Within rSCAN, ScInN2 (P-4m2) (-0.5% biaxial strain in the (001) plane) is found to have a cell volume per atom of 15 Å³/atom.